{"compound": "hexagonal La2O3", "space_group": "P-3m1", "system": "Sr on La's site", "method": "HSE", "d_min(Sr–O), q = +2 [Å]": 2.38, "Sr displacement from the ideal lattice site, charge state +2 [Å]": 0.17}